DFT results

α-Al2O3 (R-3c), Cr on Al's site, charge -1, spin 2, about C1 symmetry, nucleus: O with 3 Al at 1.80 to 1.92 Å and 1 Cr at 2.20 Å, 2.2 Å from the atom with the most spin by HSE06 → spin-up minus spin-down p occupation in the atom's PAW sphere 0.024 electrons
H_i defect in amorphous In-Sn oxide, cation ratio In:Sn = 9:1, defect charge -1, In–H bond of 1.71 Å, H to nearest O 2.36 Å by r²SCAN (remark: a learned potential made the glass; this method's wavenumbers just missed their lab check) → highest harmonic vibrational frequency of H 1813 cm^-1, Bader net charge on hydrogen -0.32 e